argutite (germanium(IV) oxide), Ga-on-Ge substitution complexed with an O vacancy, charge 0, spin 1/2, about Cs symmetry, nucleus: Ge with 5 O at 1.86 to 1.93 Å, with the most spin
functional: DD-PBE0 on HSE06 geometries
remark: this charge is never the stable one; the isotropic part lacks core polarization
isotropic ⁷³Ge hyperfine coupling a: -435 MHz
axial ⁷³Ge hyperfine coupling b (A∥ = a + 2b): -11.9 MHz

diamond-cubic germanium (Fd-3m, cubic), substitutional C atom complexed with a substitutional S atom, at the measured lattice, charge +1, spin 1/2, about C3v symmetry, nucleus: Ge with 1 C at 2.00 Å and 3 Ge at 2.46 to 2.50 Å, 2.0 Å from the atom with the most spin, mean of 3 alike
functional: DD-PBE0 on HSE06 geometries
remark: the isotropic part lacks core polarization
isotropic ⁷³Ge hyperfine coupling a: 7.78 MHz
axial ⁷³Ge hyperfine coupling b (A∥ = a + 2b): -0.27 MHz

bixbyite diindium trioxide, Ge-on-In substitution complexed with a Zn-on-In substitution, charge +1, spin 1/2, on the In site with 6 O at a mean 2.18 Å and the In site with 6 O at a mean 2.19 Å, about C1 symmetry, nucleus: Ge with 6 O at 1.89 to 1.98 Å, part of the defect, 5.23 Å from the atom with the most spin
functional: r2SCAN on HSE06 geometries
remark: a lower, rearranged state exists; the isotropic part lacks core polarization
isotropic ⁷³Ge hyperfine coupling a: 0.57 MHz
axial ⁷³Ge hyperfine coupling b (A∥ = a + 2b): -0.03 MHz

cubic Y2O3 (Ia-3), Ge on Y's site next to a vacancy of O, charge 0, spin 1/2, on the Y site with 6 O at a mean 2.28 Å, about C1 symmetry, nucleus: Ge with 2 O at 1.92 Å, part of the defect and with the most spin
functional: PBEsol on HSE06 geometries
remark: this charge is never the stable one; the isotropic part lacks core polarization
isotropic ⁷³Ge hyperfine coupling a: -197 MHz
axial ⁷³Ge hyperfine coupling b (A∥ = a + 2b): -15.0 MHz

2H-aluminium nitride, C-on-N substitution complexed with a Ge-on-Al substitution, charge +1, spin 1/2, about Cs symmetry, nucleus: Ge with 3 N at 1.88 to 1.89 Å and 1 C at 1.89 Å, part of the defect, 1.89 Å from the atom with the most spin
functional: DD-PBE0 on HSE06 geometries
remark: the isotropic part lacks core polarization
isotropic ⁷³Ge hyperfine coupling a: 16.2 MHz
axial ⁷³Ge hyperfine coupling b (A∥ = a + 2b): 0.35 MHz

4H-carborundum, B-on-Si substitution complexed with a Ge-on-Si substitution, 4H polytype, charge 0, spin 1/2, on the hexagonal site of Si and the hexagonal site of Si, about C1 symmetry, nucleus: Ge with 4 C at 1.96 to 1.98 Å, part of the defect, 3.66 Å from the atom with the most spin
functional: PBEsol on HSE06 geometries
remark: the isotropic part lacks core polarization
isotropic ⁷³Ge hyperfine coupling a: 0.98 MHz
axial ⁷³Ge hyperfine coupling b (A∥ = a + 2b): -0.10 MHz

zinc-blende SiGe, S-on-Si substitution, an ordered alloy, charge +1, spin 1/2, about Td symmetry, nucleus: Ge with 4 Si at 2.39 to 2.40 Å, 3.93 Å from the atom with the most spin, mean of 12 alike
functional: r2SCAN on HSE06 geometries
remark: the isotropic part lacks core polarization
isotropic ⁷³Ge hyperfine coupling a: -1.92 MHz
axial ⁷³Ge hyperfine coupling b (A∥ = a + 2b): -0.10 MHz

α-aluminum(III) oxide, Ge-on-Al substitution complexed with a Zn-on-Al substitution, charge -1, spin 1/2, about C3 symmetry, nucleus: Ge with 6 O at 1.99 to 2.07 Å, part of the defect and with the most spin
functional: r2SCAN on HSE06 geometries
remark: this charge is never the stable one; the isotropic part lacks core polarization
isotropic ⁷³Ge hyperfine coupling a: -1529 MHz
axial ⁷³Ge hyperfine coupling b (A∥ = a + 2b): -3.52 MHz

hexagonal lanthanum sesquioxide, Ge-on-La substitution complexed with interstitial O, charge 0, spin 1/2, about C1 symmetry, nucleus: Ge with 4 O at 1.76 to 1.78 Å, part of the defect, 3.1 Å from the atom with the most spin
functional: r2SCAN on HSE06 geometries
remark: this charge is never the stable one; the isotropic part lacks core polarization
isotropic ⁷³Ge hyperfine coupling a: 9.75 MHz
axial ⁷³Ge hyperfine coupling b (A∥ = a + 2b): 0.23 MHz